Calculated properties

scalar-relativistic Hartree-Fock gives an isolated pair of neutral V and Cs atoms (lowest electronic state found, relative to the separate atoms) (remark: not checked against measurements) an interaction energy (1.3 Å apart) of 59.75 eV, an interaction energy (1.4 Å apart) of 42.01 eV, an interaction energy (1.5 Å apart) of 29.89 eV, an interaction energy (1.6 Å apart) of 21.45 eV, an interaction energy (1.8 Å apart) of 11.41 eV and an interaction energy (2 Å apart) of 6.498 eV.

scalar-relativistic r2SCAN gives the Al–Cl pair (neutral atoms, isolated) (lowest electronic state found, relative to the separated-atom limit) (remark: not checked against measurements) an interaction energy (0.125 Å apart) of 11137.9 eV, an interaction energy (0.15 Å apart) of 8158.3 eV, an interaction energy (0.2 Å apart) of 4737.9 eV, an interaction energy (0.25 Å apart) of 2978.1 eV, an interaction energy (0.3 Å apart) of 2006.5 eV and an interaction energy (0.35 Å apart) of 1438.2 eV.

scalar-relativistic PBE0 gives an isolated pair of neutral Sc and Mo atoms (lowest electronic state found, relative to the separate atoms) (remark: not checked against measurements) an interaction energy (0.25 Å apart) of 9239.4 eV, an interaction energy (0.3 Å apart) of 6136.5 eV, an interaction energy (0.35 Å apart) of 4179.2 eV, an interaction energy (0.4 Å apart) of 2891.6 eV, an interaction energy (0.45 Å apart) of 2073.4 eV and an interaction energy (0.5 Å apart) of 1527.5 eV.

scalar-relativistic r2SCAN gives the O–Mn pair (neutral atoms, isolated) (lowest electronic state found, relative to the separated-atom limit) (remark: not checked against measurements) an interaction energy (0.9 Å apart) of 35.19 eV, an interaction energy (1 Å apart) of 19.33 eV, an interaction energy (1.1 Å apart) of 9.482 eV, an interaction energy (1.2 Å apart) of 2.906 eV, an interaction energy (1.3 Å apart) of -1.227 eV and an interaction energy (1.4 Å apart) of -3.495 eV.

scalar-relativistic Hartree-Fock gives the B–Zn pair (neutral atoms, isolated) (lowest electronic state found, relative to the separated-atom limit) (remark: not checked against measurements) an interaction energy (0.35 Å apart) of 851.6 eV, an interaction energy (0.4 Å apart) of 616.7 eV, an interaction energy (0.45 Å apart) of 453.8 eV, an interaction energy (0.5 Å apart) of 334.2 eV, an interaction energy (0.6 Å apart) of 180.7 eV and an interaction energy (0.7 Å apart) of 102.8 eV.

scalar-relativistic LDA predicts that the Si–Ag pair (neutral atoms, isolated) (lowest electronic state found, relative to the separated-atom limit) (remark: not checked against measurements) has an interaction energy (0.2 Å apart) of 11666.4 eV, an interaction energy (0.25 Å apart) of 7159.8 eV, an interaction energy (0.3 Å apart) of 4731.6 eV, an interaction energy (0.35 Å apart) of 3295.3 eV, an interaction energy (0.4 Å apart) of 2327.6 eV and an interaction energy (0.45 Å apart) of 1665.3 eV.

scalar-relativistic MP2 gives the Al–Al pair (neutral atoms, isolated) (lowest electronic state found, relative to the separated-atom limit) (remark: not checked against measurements) an interaction energy (0.35 Å apart) of 1117.3 eV, an interaction energy (0.4 Å apart) of 816.4 eV, an interaction energy (0.45 Å apart) of 624.0 eV, an interaction energy (0.5 Å apart) of 495.1 eV, an interaction energy (0.6 Å apart) of 291.2 eV and an interaction energy (0.7 Å apart) of 171.1 eV.

scalar-relativistic CCSD(T) predicts that the Sc–Te pair (neutral atoms, isolated) (lowest electronic state found, relative to the separated-atom limit) (remark: not checked against measurements) has an interaction energy (2.2 Å apart) of -2.263 eV.

scalar-relativistic LDA predicts that the Co–I pair (neutral atoms, isolated) (lowest electronic state found, relative to the separated-atom limit) (remark: not checked against measurements) has an interaction energy (0.3 Å apart) of 8813.0 eV, an interaction energy (0.35 Å apart) of 5935.4 eV, an interaction energy (0.4 Å apart) of 4155.7 eV, an interaction energy (0.45 Å apart) of 2973.5 eV, an interaction energy (0.5 Å apart) of 2120.7 eV and an interaction energy (0.6 Å apart) of 1135.2 eV.

scalar-relativistic MP2 gives the Rb–Rh pair (neutral atoms, isolated) (lowest electronic state found, relative to the separated-atom limit) (remark: not checked against measurements; far from CCSD(T), as second order isn't enough) an interaction energy (1.5 Å apart) of 15.28 eV, an interaction energy (1.6 Å apart) of 8.194 eV, an interaction energy (1.8 Å apart) of 1.002 eV and an interaction energy (2 Å apart) of -1.477 eV.

scalar-relativistic Hartree-Fock gives the Mn–Hf pair (neutral atoms, isolated) (lowest electronic state found, relative to the separated-atom limit) (remark: not checked against measurements; lacks spin-orbit coupling, which matters here) an interaction energy (1.6 Å apart) of 11.66 eV, an interaction energy (1.8 Å apart) of 6.514 eV and an interaction energy (2 Å apart) of 3.752 eV.

scalar-relativistic r2SCAN gives the F–Tl pair (neutral atoms, isolated) (lowest electronic state found, relative to the separated-atom limit) (remark: not checked against measurements) an interaction energy (0.25 Å apart) of 7058.7 eV, an interaction energy (0.3 Å apart) of 4543.8 eV, an interaction energy (0.35 Å apart) of 3061.7 eV, an interaction energy (0.4 Å apart) of 2146.6 eV, an interaction energy (0.45 Å apart) of 1545.7 eV and an interaction energy (0.5 Å apart) of 1131.5 eV.

scalar-relativistic Hartree-Fock gives the Sb–Xe pair (neutral atoms, isolated) (lowest electronic state found, relative to the separated-atom limit) (remark: not checked against measurements) an interaction energy (2.4 Å apart) of 4.124 eV, an interaction energy (2.6 Å apart) of 2.976 eV, an interaction energy (2.8 Å apart) of 2.007 eV, an interaction energy (3 Å apart) of 1.243 eV, an interaction energy (3.25 Å apart) of 0.679 eV and an interaction energy (3.5 Å apart) of 0.367 eV.

scalar-relativistic LDA predicts that the He–Cd pair (neutral atoms, isolated) (lowest electronic state found, relative to the separated-atom limit) (remark: not checked against measurements) has an interaction energy (0.7 Å apart) of 77.56 eV, an interaction energy (0.8 Å apart) of 49.46 eV, an interaction energy (0.9 Å apart) of 32.04 eV, an interaction energy (1 Å apart) of 20.94 eV, an interaction energy (1.1 Å apart) of 13.84 eV and an interaction energy (1.2 Å apart) of 9.275 eV.

scalar-relativistic r2SCAN predicts that the Te–Pt pair (neutral atoms, isolated) (lowest electronic state found, relative to the separated-atom limit) (remark: not checked against measurements) has an interaction energy (0.4 Å apart) of 8700.5 eV, an interaction energy (0.45 Å apart) of 6058.7 eV, an interaction energy (0.5 Å apart) of 4370.3 eV, an interaction energy (0.6 Å apart) of 2441.2 eV, an interaction energy (0.7 Å apart) of 1408.5 eV and an interaction energy (0.8 Å apart) of 835.3 eV.

scalar-relativistic LDA predicts that an isolated pair of neutral Ar and Cu atoms (lowest electronic state found, relative to the separate atoms) (remark: not checked against measurements) has an interaction energy (1.8 Å apart) of 1.154 eV, an interaction energy (2 Å apart) of 0.255 eV, an interaction energy (2.2 Å apart) of -0.031 eV, an interaction energy (2.4 Å apart) of -0.106 eV, an interaction energy (2.6 Å apart) of -0.117 eV and an interaction energy (2.8 Å apart) of -0.108 eV.